Computed values

formula, symmetry, case, theory, remark, result
all-amorphous HfO2-on-Al2O3 stack, -, Al atom (bonded to 4 O at 1.77 to 1.86 Å; 0.9 Å into the amorphous Al2O3 from the interface) in a stack, PBEsol ΔSCF on HSE06 geometries, atoms' shifts narrowly missed their lab check; one small model of the interface; the frozen core made Al's shifts 12% off in test molecules, core-level Al 2p binding-energy shift (relative to the mean line inside the amorphous Al2O3) 0.14 eV; initial-state part of the Al 2p shift (relative to the mean line inside the amorphous Al2O3) 0.35 eV; final-state (screening) part of the Al 2p shift (relative to the mean line inside the amorphous Al2O3) -0.21 eV
sapphire (Al2O3), -, "Ga_Al defect, charge 0, atom: Al with 6 O at 1.85 to 1.97 Å, 3.5 Å from the defect", PBEsol ΔSCF on r²SCAN geometries, "such values missed their lab check, which had only other elements", core-level Al 2p binding-energy shift (relative to the perfect crystal) -0.04 eV
2H-AlN, -, "Ge_Al–O_N, charge 0, atom: Al with 1 O at 1.81 Å and 3 N at 1.89 to 1.90 Å, 1.8 Å from the defect", r²SCAN ΔSCF, "such values missed their lab check, which had only other elements", core-level Al 2p binding-energy shift (relative to the perfect crystal) 0.31 eV; initial-state part of the Al 2p shift (relative to the perfect crystal) 0.29 eV; final-state (screening) part of the Al 2p shift (relative to the perfect crystal) 0.02 eV
wurtzite GaN, P63mc, "Al_Ga–O_N, charge +1, atom: Al with 3 N at 1.87 to 1.88 Å and 1 O at 1.90 Å, part of the defect", PBEsol ΔSCF on r²SCAN geometries, "such values missed their lab check, which had only other elements", core-level Al 2p binding-energy shift (relative to Al on Ga's site at charge 0) 0.88 eV
all-amorphous Al2O3-on-In3GaZn2O8 stack, -, Al atom (bonded to 4 O at 1.74 to 1.88 Å; 2.7 Å from the defect's centre; 5.0 Å into the amorphous Al2O3 from the interface) at an O vacancy with added N (charge +1; 5.2 Å into the amorphous Al2O3 from the interface) in a stack, r²SCAN ΔSCF on HSE06 geometries, atoms' shifts narrowly missed their lab check; one small model of the interface; includes a wider rearrangement of the stack; the frozen core made Al's shifts 12% off in test molecules, core-level Al 2p binding-energy shift (relative to the same atom without the defect) 0.49 eV
Al2O3 on Al0.25Ga0.75N(0001), -, Al atom (bonded to 3 O at 1.69 to 1.72 Å; 2.1 Å from the defect's centre; 4.6 Å into the amorphous Al2O3 from the interface at the Ga face (0001) of Al0.25Ga0.75N) at an O vacancy (charge +2; 4.8 Å into the amorphous Al2O3 from the interface at the Ga face (0001) of Al0.25Ga0.75N) in a stack, r²SCAN ΔSCF on HSE06 geometries, atoms' shifts narrowly missed their lab check; one small model of the interface; the glass has partly ordered; includes a wider rearrangement of the stack; the frozen core made Al's shifts 12% off in test molecules; includes this model's interface dipole, core-level Al 2p binding-energy shift (relative to the mean line inside the Al0.25Ga0.75N without the defect) 3.01 eV
amorphous ZrO2 on amorphous Al2O3, -, Al atom (bonded to 3 O at 1.79 to 1.84 Å and 1 Al at 2.62 Å; 1.5 Å from the defect's centre; 4.7 Å into the amorphous Al2O3 from the interface) at an O vacancy (charge 0; 5.2 Å into the amorphous Al2O3 from the interface) in a stack, PBEsol ΔSCF on HSE06 geometries, atoms' shifts narrowly missed their lab check; one small model of the interface; the frozen core made Al's shifts 12% off in test molecules, core-level Al 2p binding-energy shift (relative to the same atom without the defect) -0.99 eV; initial-state part of the Al 2p shift (relative to the same atom without the defect) -0.36 eV; final-state (screening) part of the Al 2p shift (relative to the same atom without the defect) -0.63 eV
monoclinic GaInO4Zn, P2/m, "Al_Zn–Mg_Zn, Ga and Zn ordered in rows, charge +1, atom: Al with 5 O at 1.79 to 2.23 Å, part of the defect", HSE06 ΔSCF on r²SCAN geometries, "such values missed their lab check, which had only other elements", core-level Al 2p binding-energy shift (relative to Al on Ga's site at charge 0) 0.60 eV